AuAsP₂Se₇ (space group C2), 2D slab, 1 layer | LDA (remark: doubtful) | ionization potential 5.1 eV
anti-ThCr2Si2-type BiLa₂O₂, neutral hydrogen interstitial, 25-atom cell, from the pure elements | PBE+D3(BJ) (remark: doubtful: it includes the strain energy of another functional's geometry) | formation energy 0.4 eV